First-principles data

Q: What does PET-MAD (on structures that it relaxed, not DFT) give for a (10-11) slab of CaRu₆SiP₃ (space group P-6m2, no. 187)?
A: The activation energy for dissociative chemisorption of N₂(g) (ML potential energies and geometries) is 0.00 eV and the energy barrier for N₂(ads) dissociation from a machine learning force field (MLFF), with structures optimised by the same model is 1.25 eV.